Computed values

At the r²SCAN+U shifted to the HSE06 gap level, LaMn4O(BO3)3 in Cm shows a refractive index at long wavelengths of 1.83, an electronic permittivity of 3.35, a refractive index at 589 nm of 1.86, a birefringence at long wavelengths of 0.042, a birefringence at 589 nm of 0.046 and a Abbe number of 42. At the r²SCAN+rVV10 level, KAuTe in Pmma shows an energy above hull of 13 meV/atom, a cohesive energy of 3.13 eV/atom, a density of 6.13 g/cm³ and a formation energy with spin-orbit coupling of -0.702 eV/atom. According to r2SCAN meta-GGA, CaPd2GaSi in P4/nmm has an electrons per atom (filled shells, Si 3p) of 3.1 and a band centre from the Fermi level (filled shells, Si 3p) of -3.42 eV. According to r2SCAN meta-GGA, Sc2PtCu2 in Immm has an absorption of a small sphere in water (400 to 700 nm) of 18 μm²/μm³ and an absorption of a small sphere in water (700 to 1350 nm) of 5.4 μm²/μm³. At the HSE06 hybrid DFT level, Cs2RbAg3Sb2 in R-3m shows a calculated band gap of 1.82 eV. According to r2SCAN meta-GGA, FeNi12Ga3 in P4/mmm (remark: metallic, and in good metals electrons carry most of the heat) has a bulk over shear modulus of 2.10, a longitudinal sound speed of 6.06 km/s, a transverse sound speed of 3.27 km/s, a mean sound speed of 3.65 km/s, a Debye temperature of 488 K and a minimum lattice thermal conductivity of 1.4 W/(m K). At the r²SCAN+U+rVV10 level, molybdenum oxide trifluoride (MoOF3) in Cm shows a shear modulus of 43.2 GPa, a Young's modulus of 103 GPa, a Poisson ratio of 0.20, a density of 4.52 g/cm³, a hydrostatic bulk modulus of 40.0 GPa and a universal anisotropy index of 3.4. At the r2SCAN meta-GGA level, Ti6BiSb in Amm2 shows a quadrupole coupling size (Sb) of 48.6 MHz and a highest NQR line (Sb) of 14.4 MHz. At the r²SCAN+rVV10 level, La3YSe4 in Cmmm shows an interband ε2 (0.5 eV) of 13, an interband ε2 (0.75 eV) of 5.0, an interband ε2 (1 eV) of 2.7, an interband ε2 (1.25 eV) of 2.2, an interband ε2 (1.5 eV) of 2.3 and an interband ε2 (2 eV) of 2.5. At the r2SCAN meta-GGA level, NaBe2In3F8 in P-3m1 shows a hole mass (in the ab plane) of 2.4 m_e and a hole mass (along c) of 12 m_e. According to r²SCAN+rVV10, C10H9ClN2O4 in P21 has a mean Bader basin volume (C) of 8.8 Å³, a mean Bader basin volume (H) of 5.5 Å³, a mean Bader basin volume (O) of 16.2 Å³, a mean Bader basin volume (N) of 10.4 Å³ and a mean Bader basin volume (Cl) of 27.1 Å³. According to r2SCAN meta-GGA, VRhAl5 in P4/mmm has a plasma frequency of 4.54 eV, a rms Fermi velocity of 5.62 ×10⁵ m/s, a resistivity times mean free path of 14.6 ×10⁻¹⁶ Ω m², a lowest plasma frequency of 4.18 eV, a highest plasma frequency of 4.71 eV and a resistivity times mean free path along best axis of 13.4 ×10⁻¹⁶ Ω m². According to r²SCAN+rVV10, Y6InGe2Se3 in C2/m has an electrons per atom (filled shells, Ge 4s) of 1.4, a band centre from the Fermi level (filled shells, Ge 4s) of -8.09 eV, an electrons per atom (filled shells, Ge 4p) of 3.2, a band centre from the Fermi level (filled shells, Ge 4p) of -1.68 eV, an electrons per atom (filled shells, Se 4p) of 4.6 and a band centre from the Fermi level (filled shells, Se 4p) of -4.38 eV. At the r2SCAN meta-GGA level, Sc2AgZn3 in Fmmm shows a mean Bader charge (Sc) of 1.53 e, a mean Bader charge (Ag) of -1.13 e and a mean Bader charge (Zn) of -0.65 e. According to r2SCAN meta-GGA, La3Cu4Zn4 in Immm has a nearest neighbours (Cu–Cu) of 2.56 Å, a nearest neighbours (Cu–Zn) of 2.58 Å and a nearest neighbours (La–Cu) of 3.03 Å. According to r²SCAN+rVV10, Ba3PtAs in P2_1/c has an electrons per atom (filled shells, As 4p) of 4.9 and a band centre from the Fermi level (filled shells, As 4p) of -1.88 eV.